According to r2SCAN, an In atom (bonded to 6 O; 2.79 Å from the defect) at interstitial H (charge -1; as a hydroxyl; nearest metals Ga at 2.4 Å, In at 2.6 Å, In at 2.7 Å, In at 2.8 Å and In at 2.9 Å) in amorphous oxide of In and Ga in the atomic ratio 3:1 (remark: not checked against measurements; a learned potential made the glass; metals trap two of the electrons, and in HSE06 such forms are almost never as stable as charge +1; includes a lasting rearrangement of the glass; without the cell's charged background, about 0.2 eV higher per unit of positive charge; with the core hole its sign may differ) has an initial-state indium 1s core-electron binding energy minus its mean value in the film without defects of -0.28 eV and a ΔE_B(In 1s, initial state) with respect to the same site in the defect-free cell of 0.13 eV.
According to r2SCAN, an In atom (bonded to 6 O; 3.29 Å from the defect) at interstitial H (charge -1; as a hydroxyl; nearest metals Ga at 2.6 Å, In at 2.7 Å, In at 2.9 Å, In at 2.9 Å and Ga at 2.9 Å) in amorphous oxide of In and Ga in the atomic ratio 1:1 (remark: not checked against measurements; a learned potential made the glass; metals trap two of the electrons, and in HSE06 such forms are almost never as stable as charge +1; without the cell's charged background, about 0.2 eV higher per unit of positive charge; with the core hole its sign may differ) has an initial-state indium 1s core-electron binding energy minus its mean value in the film without defects of -0.03 eV and a ΔE_B(In 1s, initial state) with respect to the same site in the defect-free cell of -0.08 eV.
At the r2SCAN level, an In atom (with a share of the trapped electrons; neighbours O at 2.12, 2.14, 2.17 and 2.19 Å; nearest metal In at 3.05 Å; 2.12 Å from the defect) at an O vacancy (charge 0; the missing O was bonded to 2 In and 1 Zn; nearest metals In at 1.2 Å, In at 2.1 Å, Zn at 2.2 Å, Zn at 3.1 Å and In at 3.4 Å) in amorphous oxide of In and Zn in the atomic ratio 5:1 (remark: not checked against measurements; a learned potential made the glass; with the core hole its sign may differ) shows an initial-state indium 1s core-electron binding energy minus its mean value in the film without defects of 0.40 eV and a ΔE_B(In 1s, initial state) with respect to the same site in the defect-free cell of 0.52 eV.
At the r2SCAN level, an In atom (with a share of the trapped electrons; neighbours O at 2.15, 2.17, 2.19 and 2.33 Å; nearest metal In at 2.78 Å; 1.99 Å from the defect) at an O vacancy holding one H (charge -1; as H on metal; the missing O was bonded to 2 In and 1 Zn; nearest metals In at 1.4 Å, In at 2.0 Å, Zn at 3.1 Å, Zn at 3.2 Å and In at 3.7 Å) in amorphous oxide of In and Zn in the atomic ratio 2:1 (remark: not checked against measurements; a learned potential made the glass; metals trap two of the electrons, and in HSE06 such forms are almost never as stable as charge +1; includes a lasting rearrangement of the glass; without the cell's charged background, about 0.2 eV higher per unit of positive charge; with the core hole its sign may differ) shows an initial-state indium 1s core-electron binding energy minus its mean value in the film without defects of 0.36 eV and a ΔE_B(In 1s, initial state) with respect to the same site in the defect-free cell of 0.32 eV.